{"formula": "diffusion of the pair of substitutional Cl and a vacancy on Ni sites along the (110) twin boundary in MnP-type NiSi", "xc": "RPBE", "remark": "not checked against measurements; may depend on the cell's width; the defect's lowest form includes an antisite, and might come apart", "segregation energy relative to the same defect in bulk NiSi (negative = favourable) [eV]": -0.95}